Computed values

IrRu$_{8}$ [I4/mmm]; DFT (PBEsol); bulk modulus: 348 GPa
Ca$_{2}$MnI$_{6}$ [P$\bar{3}$1m]; r2SCAN+rVV10 (remark: without LO-TO splitting); highest optical phonon frequency at Γ: 201 cm^-1
C$_{8}$H$_{6}$O$_{2}$ [P2$_{1}$/c]; optB88-vdW; electron effective mass: 3.27 m_e
CaLiP [P63/mmc]; DFT (PBEsol); heat of formation: -1.0 eV atom⁻¹
TbPtC$_{2}$ [Amm2], +2% uniaxial strain along [100]; DFT (PBEsol); electronic density of states near the Fermi level (within about 0.2 eV): 1.935 states/eV per atom; mean Fermi speed: 0.669 10⁵ m/s; spin polarization around the Fermi energy: -89.74 %; largest atomic spin magnetic moment: 5.741 Bohr magnetons; E(ε) − E(0): 2.644 meV/atom; tension-positive uniaxial stress: 2.904 GPa
Pt$_{6}$SiSb [P4/mmm]; DFT (PBEsol); theoretical density: 17.73 g/cm³; average nearest-neighbor distance ⟨d$_{NN}$⟩: 2.728 Å; a-axis length: 3.974 Å; c-axis length: 7.828 Å; mean distance d$_{avg}$ of the 12 nearest atoms from the Pt site: 2.797 Å
ZrTeSe$_{4}$ [C2/m]; v2-sregTM; electron effective mass: 0.18 m_e
La$_{2}$AuCu [Pmc2$_{1}$]; TM; electronic density of states near the Fermi level (within about 0.2 eV): 0.751 states/eV per atom
CsK$_{2}$InBr$_{4}$ [I4/mmm], at 4 GPa; r2SCAN-L; directional harmonic mean hole mass ⟨1/m$_{h}$*⟩⁻¹: 0.361 m_e
Rh$_{2}$ZnPdBi$_{8}$ [I4/mmm]; PBEsol+DMFT; max. long-lived d moment (PM state): 0.040 Bohr magnetons; max. instantaneous d moment: 1.125 Bohr magnetons; mass enhancement m*/m: 1.031
HgAl4As4Se [R3m], on the lattice of HgGa4As4Se; DFT (r2SCAN); directional harmonic mean hole mass ⟨1/m$_{h}$*⟩⁻¹: 0.327 m_e
CaNi$_{2}$Sb$_{2}$ [I4/mmm], on the lattice of SrNi2Sb2; DFT (PBEsol); average nearest-neighbor distance ⟨d$_{NN}$⟩: 2.692 Å; mean distance d$_{avg}$ of the 18 nearest atoms from the Ca site: 3.501 Å